First-principles data

1. Cd4ZnS3Se2(100) slab (Imm2), 6.2 Å slab: PET-OMAD-S (machine-learned potential) γ_surf 0.4 J/m²
2. PbSnTe2(110) slab (P4/mmm), 16.2 Å slab: PW91 VBM depth below vacuum 4.3 eV
3. ThRhSi3(100) slab (I4mm), 6.4 Å slab: r2SCAN mean nearest-neighbour (NN) spacing 2.502 Å, separation of the film's two opposite outermost atomic planes 4.409 Å, smallest interatomic separation 2.261 Å
4. body-centered tetragonal C(101) slab, 6.5 Å thick hydrogen-passivated film: r²SCAN+D4 electron affinity 0.6 eV
5. Te2GeO6 (P2_1/c), phosphorus on the oxygen site (P_O) (site 2 of 3), site fraction 1/24: HSE06 theoretical HOMO-LUMO energy gap ΔE_HL 2.071 eV, cell spin magnetic moment 1 μB, largest on-site spin moment 0.409 μB
6. Tm4CdHgS8 (F-43m): MACE-MPA-0 (machine-learned potential) incompressibility 61 GPa
7. K2SnGeSb2 (P3m1), Bi substituting for Sn (site 1 of 2), 1 in 8: PBEsol ΔE_sub 0.6 eV
8. SnSi9 (Cm), neutral vacancy on the silicon sublattice (V_Si) (site 5 of 9), 30-atom simulation cell, Si-rich chemical potentials: SevenNet-0 (machine-learned potential) defect formation energy 2.3 eV
9. CaBi2(110) slab (Cmcm), 9.1 Å slab: LDA D(E) averaged from about 0.2 eV below to about 0.2 eV above E_F 0.403 states/eV per atom
10. WMoTe4 (Pmn21), sheet, 2 layers: optB88-vdW D(E) averaged from about 0.2 eV below to about 0.2 eV above E_F 0.223 states/eV per atom
11. MnVO4(100) slab (Cmmm), 9.4 Å slab: PBEsol electron work function 6.3 eV
12. ZnAlGaSe4 (I-4): PBEsol ΔE_f -0.7 eV atom⁻¹
13. Mg3PbO4 (I4mm): LDA volume per atom 16 Å3/atom
14. YScTaNbO8 (C2): SevenNet-0 (machine-learned potential) volume per atom 12 Å3/atom
15. ZrSSe (R3m), atomically thin sheet, 1-layer slab: PBE+D3(BJ) cleaving energy 0.4 J/m²
16. Fe3Co5Pt2 (P4/mmm): MACE-MPA-0 (machine-learned potential) incompressibility 203 GPa
17. Al3P2As(100) slab (I-4m2), 5.9 Å slab: PBEsol (remark: doubtful: it includes the strain energy of another functional's geometry) γ_surf 1.0 J/m²
18. ScRu, (110) film, about 9 Å thick: PBE unit cell dimension a 3.211 Å, b-axis length 4.541 Å, mean nearest-neighbour (NN) spacing 2.721 Å, vertical distance between the top and bottom atoms 6.710 Å
19. CdBeSeTe (P3m1), bismuth on the selenium site (Bi_Se), site fraction 1/9: PBEsol+D3(BJ) (remark: doubtful: it includes the strain energy of another functional's geometry) ΔE_sub 2.9 eV
20. MgZnO2 (Cm): revTPSS theoretical widest DOS gap near the Fermi level E_F 1.720 eV, theoretical HOMO-LUMO energy gap ΔE_HL 1.720 eV [measured: Mg0.5Zn0.5O (alloy): band gap 4.5 eV (film)]
21. CdHg3Te4 (Pm-3m): PBEsol D(E) averaged from about 0.4 eV below to about 0.4 eV above E_F 0.459 states/eV per atom
22. Ti2CN (R-3m), neutral vacancy on the nitrogen sublattice (V_N), supercell size: 28 atoms, reference: pure elements: LDA (remark: doubtful: it includes the strain energy of another functional's geometry) defect formation energy 3.3 eV
23. MoSi2-type Hf2Cu (I4/mmm), neutral hafnium-on-copper antisite defect (Hf_Cu), 27-atom supercell at -0.8% equibiaxial strain parallel to (001), Cu-rich growth conditions: PET-OMAD-S (machine-learned potential) defect formation energy 2.1 eV
24. Ga2Al2As3Sb(11-20) slab (R3m), 10.4 Å slab: LDA electron affinity 4.4 eV
25. WTiO4(010) slab (Cmmm), 6.9 Å slab: optB88-vdW theoretical energy gap 0.0 eV
26. MoW2S6 (Cm), atomically thin sheet, 1-layer slab: HSE06@PBE electron affinity 3.8 eV
27. TiSTe (P3m1), atomically thin sheet, 4 monolayers: rVV10 (remark: doubtful) electron work function 5.2 eV
28. Cd6S3TeSe2(10-10) slab (P31m), 13.0 Å slab: PBE VBM depth below vacuum 5.7 eV
29. MgZnGe2O6 (R3): PBEsol volume per atom 10 Å3/atom
30. YSc2Al3N6 (Cm): PET-MAD-S 1.6 (machine-learned potential) volume per atom 11 Å3/atom
31. In3P2As(11-20) slab (P3m1), 6.3 Å slab: PET-OMat-S (machine-learned potential) γ_surf 0.6 J/m²
32. TaWS4 (P-6m2), neutral S vacancy (next to 3 W), 24-atom cell, from the pure elements: PBE+D3(BJ) defect formation energy 3.8 eV